Q: What does DFT-HSE06 give for Bi₄Se₃O₄ (#38)?
A: The V/N is 19.7 A^3/atom.

Task: estimate the PET-MAD-S 1.6+D3(BJ) (machine-learned potential) result for Sc₂SSe₂ (#71).
Answer: V/N 22.7 A^3/atom

Task: estimate the rVV10 result for CaAgSeBr (#166).
Answer: V/N 27.1 A^3/atom

Q: What does DFT-r2SCAN give for Sb₂Te₂O₇ (#12)?
A: The V/N is 16.7 A^3/atom.